First-principles data

* Mn12Ge5 (R32): r²SCAN (remark: the magnetic order is undecided) total magnetic moment per atom 0.8 μB/atom
* ZnGa2S4 (P-42m): r²SCAN total magnetic moment per atom 0.0 μB/atom
* TiZr3O (Pm-3m): r²SCAN total magnetic moment per atom 0.0 μB/atom
* TiTmGe (P4/nmm): r²SCAN (remark: 4f moments left out) total magnetic moment per atom 0.2 μB/atom